Calculated properties

## orthorhombic Ge1 Hf1 O8 Pb2 (Cmm2)
DSH results
calculated band gap: 2.58 eV

## CdMgS2 (Pmn21), +2.4% uniaxial strain along [001], other dimensions held
r²SCAN+D3(BJ)-ATM results
calculated band gap: 2.41 eV

## 3R-niobium disulfide (R3m)
rMS-RPBEl results
calculated band gap: 0.00 eV
measured: NbS2 (phase not stated): band gap = 0 eV (a metal, no gap)

## trigonal Mo4 S3 Se7 Sn1 (P3m1)
HSE12s results
calculated band gap: 0.00 eV

## trigonal Pd1 Te4 Ti1 (P$\bar{3}$m1), on the lattice of PtPdTe4
HSE results
calculated band gap: 0.00 eV

## monoclinic red lead (P2$_{1}$/c), on the lattice of Sn3O4
M06-HF results
calculated band gap: 8.75 eV
measured: unstrained Pb3O4 (red lead, P42/mbc): band gap = 2.14 eV

## AlSiP (R3m), +1.5% biaxial strain in the (11-20) plane
HSE results
calculated band gap: 1.64 eV

## monoclinic Cs2 Pb1 S4 Zn2 (C2/m)
RS-DDH results
calculated band gap: 2.72 eV